Computed values

Formula & Case & Functional & Remark & Length of the C–H bond [Å] & r(C-C) [Å] & z − z(top heavy atom of the adsorbate-free surface) [Å] \\
\hline
α-cristobalite SiO$_2$(101) surface with 4.9 single silanol groups per nm² & C atom (bonded to 3 H and C; one of 8 alike) of intact adsorbed Hf(OiPr)4, at a coverage of 0.61/nm² & r2SCAN+rVV10 & at best metastable, as a reacted form is lower & 1.09 & 1.52 & 3.8 \\